First-principles data

VCu3 (P63/mmc) by DFT-HSE06 (remark: not the ground state) => elastic constant C13 65.27 GPa, elastic constant C33 200.3 GPa, elastic constant C44 41.62 GPa, largest spin moment on one atom 2.465 μB, Poisson's ratio (Hill average) 0.335, longitudinal speed of sound in a polycrystal 4.740 km/s
Nb₅CN₄ (R3̄m), at a pressure of 15 GPa by DFT-PBEsol => volume 10 Å³ per atom